At the ωB97M-V//ωB97X-D3(BJ) level, gaseous InMe(NEtMe) (name: (ethylmethylamido)(methyl)indium) shows an In 5p weight in the hole orbital created by vertical ionization of 33 %, an In 5s weight in the hole orbital created by vertical ionization of 31 %, a C 2p weight in the hole orbital created by vertical ionization of 17 %, a N 2p weight in the hole orbital created by vertical ionization of 5 %, a contribution from outside the free atoms' occupied shells to the orbital emptied by vertical ionisation of 6 % and a r.m.s. radius of the orbital that loses an electron on vertical ionisation of 2.0 angstrom.
At the ωB97M-V//ωB97X-D3(BJ) level, gaseous InH(OH2) (name: aquahydridoindium) shows an In 5p weight in the hole orbital created by vertical ionization of 34 %, a H 1s weight in the hole orbital created by vertical ionization of 32 %, an In 5s weight in the hole orbital created by vertical ionization of 29 % and a r.m.s. radius of the orbital that loses an electron on vertical ionisation of 1.9 angstrom.